Benchmark for Cd(NO3)2·4H2O (Fdd2)

### Formation energy
| source | value | notes |
|---|---|---|
| measured | -1649 kJ/mol for Cd(NO3)2(H2O)4, or -0.8138 eV/atom | formation enthalpy, orthorhombic, 298 K |
| measured | -394.02 kcal/mol for Cd(NO3)2(H2O)4, or -0.81364 eV/atom | formation enthalpy, 298 K |
| measured | -1650 kJ/mol for Cd(NO3)2(H2O)4, or -0.8143 eV/atom | formation enthalpy, 298 K |
| measured | -394.23 kcal/mol for Cd(NO3)2(H2O)4, or -0.81407 eV/atom | formation enthalpy |
| r2SCAN+rVV10 | -0.894 eV/atom | calculated |

### Density
| source | value | notes |
|---|---|---|
| measured | 2.455 g/cm³ | rhombic, 290 K |
| measured | 2.46 g/cm³ | - |
| measured | 2.45 g/cm³ | - |
| measured | 2.4 g/cm³ | 298 K |
| r2SCAN+rVV10 | 2.69 g/cm³ | calculated |